formula  case  method  remark  avg. ICOHP (O–Si back bonds, intact), before modification, surface O binding 1 added H [eV]  ⟨ICOHP⟩ of intact O–Si backbonds, after modification, surface O with 1 added H [eV]
rearranged OH-bearing amorphous SiO₂ surface at an adsorbed HCl coverage of 0.7 nm⁻²  periodic surface cell, 1.45 nm² in area  r²SCAN+rVV10  a rebuilt layer, which a real surface needn't reach; from a provisional projection; one patch of a glass that a learned potential made  -8.69  -8.96